When RuO4 adsorbed on a full inhibitor layer of 2,2,6,6-tetramethyl-3,5-heptanedione (enol) (bound by Hthd → C11H19O2* + ½ H2; 1.3 per nm²) on bare (111) face of copper (surface cell area 1.48 nm², p = 10 Pa) is calculated with transition-state theory on rev-vdW-DF2//r2SCAN+rVV10 (remark: not checked against measurements; the inhibitors move aside, over an unknown barrier; with estimated vibrations), the log10 of the equilibrium fractional coverage by the intact molecule at 250 °C, ignoring reactions is 0.0.

When Sc-doped tetragonal (P42/nmc) Hf0.5Zr0.5O2 with Sc on 6.25% of cation sites and compensating vacancies on 1.56% of O sites (in-plane cell vectors of the polar phase's (111) plane scaled by 0% biaxial strain, own orientation of lowest energy, one special quasi-random Hf15Zr15Sc2O63 cell) is calculated with HSE06 on r2SCAN+rVV10 geometries (remark: the same calculation in r2SCAN+rVV10 missed its lab check), the ΔE vs. polar Pca21 film is 37.5 meV per formula unit.

When a near-interface O vacancy in SiO2/4H-SiC(11-20) (site in the amorphous SiO2 film, 1.7 Å off interface 2, CN = 2 (Si)) is calculated with DFT-HSE06 (remark: one site in one model; the carrier is trapped on other atoms nearby; the defect moves or rebonds away from this site; this method missed its lab check), the effective correlation energy U_eff at charge state -1 is 0.28 eV.

When gaseous RuBr2(CO)3⁻ (doublet, anion of: dibromotricarbonylruthenium) is calculated with ωB97X-D3(BJ), the q_Hirshfeld(Ru) is 0.21 e, the per-atom Br Hirshfeld charge is -0.42 e, the least positive Hirshfeld partial charge among the CO ligands is -0.14 e, the highest net charge on an individual carbonyl ligand from Hirshfeld population analysis is -0.10 e, the Hirshfeld spin density on Ru is 0.63 and the spin population (Hirshfeld) of each bromine atom is 0.05.

We ran ωB97X-D3(BJ) on gaseous AlHMe2⁺ (doublet, cation of: hydridodimethylaluminium (DMAH)) and found that its minimum Hirshfeld spin population of an individual coordinated methyl group is 0.09 and its maximum Hirshfeld spin on an individual methyl ligand is 0.73.

We ran DFT-HSE06 on substitutional N at the O site in a-InGaZnO with In:Ga:Zn = 1:2:1 (Ga–O bond distances of 1.82, 1.85 and 2.09 Å at this oxygen site before the defect is introduced) (remark: a learned potential made the glass; not checked against measurements, and a related check on crystals missed; a single hole may be bound too weakly; one site in one model; includes a lasting rearrangement of the glass) and found that its trap depth Ec − Et (+/0) is 0.19 eV, its trap depth Ec − Et (0/−) is 0.91 eV, its trap level Et − Ev (+/0) is 2.37 eV and its trap level Et − Ev (0/−) is 1.65 eV.

When Mo adatom on free-standing 1H-phase MoS2 monolayer under 2% biaxial tension with a top-face and a bottom-face S vacancy placed as close as possible is calculated with rev-vdW-DF2 on r2SCAN+rVV10 geometries (remark: the same calculation in r2SCAN+rVV10 missed its lab check), the binding energy at the global-minimum site with respect to the free atom, positive if bound is 4.84 eV, the transition-state energy for penetration relative to the free atom is -2.95 eV, the energy at the most stable site relative to an adatom on the pristine sheet is -2.94 eV and the energy of the penetration transition state referenced to the adatom on the pristine sheet is -1.04 eV.

When the gas-phase dissociative electron attachment e⁻ + GaMe(nBu) → GaMe + nBu⁻ is calculated with PBE0-D3(BJ)//ωB97X-D3(BJ) (remark: not checked against measurements), the thermodynamic threshold energy at 0 K is 1.43 eV.